First-principles data

crystal, case, theory, remark, result
"Si(100)-(2×1), with one F on each dimer atom", "etch step (*Ge)SiF3 + *Ge-F → *Ge + *Ge + SiF4(g) (SiF4 leaving, with a neighbour's F; once the site has reacted with 2 F2; Ge in place of two of the site's Si neighbours), 1.18 nm² cell", transition-state theory on HSE06-D3(BJ)//r2SCAN+rVV10 with a ωB97M-V cluster correction, r2SCAN+rVV10 missed its lab check on barriers, log10 of the rate constant of crossing the barrier in s⁻¹ (25 °C) 1.9; log10 of the rate constant of crossing the barrier in s⁻¹ (250 °C) 6.6; log10 of the rate constant of crossing the barrier in s⁻¹ (600 °C) 9.1
α-cristobalite SiO2(101) with 4.9 single silanols per nm², "reaction Mg-O-H* + HfCl4 → Mg-O-HfCl3* + HCl (next cycle's ligand exchange; following O-H* + MgCp2 → O-Mg(C5H5)* + CpH and then O-Mg(C5H5)* + H2O → O-Mg(OH)* + CpH; the grafted Mg is bonded to two O and one OH of the surface), 1.63 nm² cell", transition-state theory on RPBE//r2SCAN+rVV10, r2SCAN+rVV10 missed its lab check on barriers; other bonds change too; the products lie above the transition state; the reference surface relaxed to a lower form, "log10 of the rate constant of crossing the barrier in s⁻¹ (from the adsorbed state, 100 °C) 4.2; log10 of the rate constant of crossing the barrier in s⁻¹ (from the adsorbed state, 200 °C) 6.2; log10 of the rate constant of crossing the barrier in s⁻¹ (from the adsorbed state, 300 °C) 7.5; log10 of the rate constant of crossing the barrier in s⁻¹ (from the adsorbed state, 400 °C) 8.4"